DFT results

pristine W(110) compared to a-SiO$_{2}$ with a surface OH density of 4.1 per nm², initial uptake of (cyclopentadienyl)tris(dimethylamido)hafnium after the inhibitor methanesulfonic acid (100 Pa; a layer with a one-molecule gap in each cell wherever it stays), precursor supplied at 10 Pa
functional: transition-state theory on r²SCAN+rVV10 (no better than guessing on published processes)
remark: this method missed its lab check on sticking probabilities; first steps on ideal surfaces, not a film's selectivity; one patch of a glass that a learned potential made; the slab has a lower form; this approach missed its lab check on selectivity; uptake on SiO2 is rough; uptake on W(110) is rough
log10 of the uptake rate on W(110) over that on SiO2 (150 °C): -20.9
log10 of the uptake rate on W(110) over that on SiO2 (250 °C): -17.1